DFT results

compound & case & functional & remark & result \\
\hline
bare, unpassivated (110) GaAs & N atom (in FN; bonded to F, and to As and Ga of the surface) of reacted NF3 (split into FN (on As and Ga) and 2 × F (on Ga)), θ = 0.74 nm⁻² & r2SCAN+rVV10 & other products may be lower & bond length N-F 1.41 Å; bond length N-As (to the surface) 1.77 Å; bond length N-Ga (to the surface) 2.02 Å; height above the adsorbate-free surface's top heavy atom 0.4 Å \\
clean p(2×2)-reconstructed Si0.5Ge0.5(100) surface with asymmetric dimers & N atom (in FN; bonded to F, and to Si and Ge of the surface) of reacted NF3 (split into FN (on Ge and Si), F (on Si) and F (on Ge)), θ = 0.82 nm⁻² & r2SCAN+rVV10 & one random arrangement of the alloy; other products may be lower & bond length N-F 1.48 Å; bond length N-Si (to the surface) 1.76 Å; bond length N-Ge (to the surface) 1.88 Å; height above the adsorbate-free surface's top heavy atom 0.4 Å \\